## InGaZnO4 in the amorphous phase, Zn atom (with a share of the trapped electrons; neighbours O at 2.02, 2.04 and 2.08 Å; nearest metal In at 2.63 Å; 2.39 Å from the defect) at interstitial H (charge -1; as a hydroxyl; nearest metals Ga at 2.2 Å, Zn at 2.4 Å, Ga at 2.4 Å, In at 2.9 Å and Ga at 3.0 Å)
LAK on r²SCAN geometries results
remark: such values missed their lab check; a learned potential made the glass; metals trap two of the electrons, and in HSE06 such forms are almost never as stable as charge +1; includes a lasting rearrangement of the glass
zinc-67 quadrupolar coupling C_Q: 48.3 MHz
ηQ: 0.08